Calculated properties

- NpIr2B2C (space group I4/mmm): r²SCAN B 2p PDOS per atom integrated over occupied states 2.4, B 2p-band center vs. E_F (occupied states) -5.12 eV, C 2p PDOS per atom integrated over occupied states 3.2, C 2p-band center vs. E_F (occupied states) -4.11 eV
- triclinic In2ZnTeS3 (space group P1): r²SCAN+rVV10 shifted to the HSE06 gap calculated blueshift of the absorption onset from the bandgap 0.13 eV, threshold energy for direct absorption of 10 per micrometer 3.08 eV, direct-transition absorption coefficient α(589 nm) 0.82 per μm, ideal solar cell efficiency for a 0.5 μm thick absorber with direct absorption only 18.3 %
- monoclinic LaCF (space group C2/m): r²SCAN B_0 90 GPa
- monoclinic Au2NiSr8 (space group C2/m): r²SCAN magnetic polarization J 0.003 T, spin polarization ratio at the Fermi level 4 %
- MnVS4 (space group C2/m): r²SCAN+rVV10 partial DOS of Mn 3d states at E_F per eV and Mn atom 0.066, partial DOS of V 3d states at E_F per eV and V atom 0.71, partial DOS of S 3p states at E_F per eV and S atom 0.16
- MgZnRhO4 (space group Imma): HSE06 magnitude of the largest Rh magnetic moment within atomic spheres 0.58 μ_B
- triclinic C6H7ClN2O2 (space group P-1): HSE06 calculated band gap 4.0 eV
- monoclinic Am2O2At (space group C2/m): HSE06 calculated min. direct gap 0.46 eV
- orthorhombic Pt2Mg8Si (space group Immm): r²SCAN Si-site V_zz -2.05 ×10²¹ V/m², asymmetry parameter η of the Si EFG tensor 0.82
- orthorhombic Pt2PdLa2 (space group Immm): r²SCAN La-site V_zz -7.88 ×10²¹ V/m², asymmetry parameter η of the La EFG tensor 0.64, unsigned quadrupole coupling constant (QCC) of La 39.2 MHz, position of the highest-frequency peak in the lanthanum NQR spectrum 8.04 MHz, Pd-site V_zz 16.1 ×10²¹ V/m², asymmetry parameter η of the Pd EFG tensor 0.64
- monoclinic AuSr (space group P21/m): r²SCAN free-carrier plasma energy without interband screening 2.92 eV, smallest principal value of unscreened ħω_p 2.34 eV, lowest plasmon energy ħω_pl 7.54 eV, quasi-static Q_LSPR (−ε_1/ε_2) at 633 nm 0.88, total solar absorptance of an opaque surface 41 %, luminous transmittance T_lum for a 10 nm thin film 58 %
- tetragonal Mg4Sr (space group I4/m): r²SCAN imaginary dielectric function ε_2 (interband only) at 3 eV 4.4, imaginary dielectric function ε_2 (interband only) at 5 eV 1.2
- orthorhombic Au5Pt5Ca2 (space group Pmmm): r²SCAN Pt 5d PDOS per atom integrated over occupied states 9.2, Pt 5d-band center vs. E_F (occupied states) -2.85 eV, Au 5d PDOS per atom integrated over occupied states 9.7, Au 5d-band center vs. E_F (occupied states) -4.53 eV
- trigonal IrPdCoO6 (space group P-31c): r²SCAN+U unsigned quadrupole coupling constant (QCC) of O 6.22 MHz, position of the highest-frequency peak in the oxygen NQR spectrum 1.81 MHz
- monoclinic EuCrO5H (space group P21/c): r²SCAN pressure derivative of the band gap 20.8 meV/GPa, calculated change in band gap per unit volumetric strain -1.05 eV, volume dependence of the magnetic moment, ∂ln m/∂ln V 0.07, bulk modulus under hydrostatic loading 50.5 GPa
- monoclinic Mn2Sb3O6Cl (space group P2/c): r²SCAN+U+rVV10 net spin moment 0.0 Bohr magnetons per atom